DFT results

(100) tetragonal BiAgOTe surface [P4/nmm, no. 129], 4.1 Å thin film by PBEsol -> surface energy 0.45 J/m2
lithium tetrafluoroaluminate (LiAlF4), slab cut parallel to the (110) plane, ca. 9 Å thick by HSE06@PBE -> electron affinity 2.57 eV
(11-20) rhombohedral ZrHfSe4 surface [R-3m, no. 166], 7.4 Å thin film by PBEsol -> calculated band gap 0.00 eV
Ga3Pt2, slab cut parallel to the (0001) plane, thickness of about 10 Å, with substitution of the outermost Ga by In by PBEsol -> density of states within about 0.2 eV of the Fermi level 0.344 states/eV per atom